First-principles data

Task: estimate the r2SCAN+rVV10 result for the etch step Br2(g) → 2 Br (near the surface, with no covalent bond to it), with none of the surface's bonds parted (the first reaction of Br2 near the Si-Si back bond of (*Si)3SiCl) on Si(111) with one Cl bonded to every outermost Si atom (1.15 nm² surface cell).
Answer: change in zero-point energy on adsorption, before reaction 0.01 eV

Task: estimate the r2SCAN+rVV10 result for the reaction O-H* + Zr(MeCp)2Me(OMe) → O-Zr(MeCp)2Me* + MeOH (first ligand exchange) on hydroxylated monoclinic ZrO2(-111), with 4.5 bridging OH per nm² (1.33 nm² cell) (remark: includes a rearrangement of the surface).
Answer: ΔZPE_ads (pre-reaction state) 0.03 eV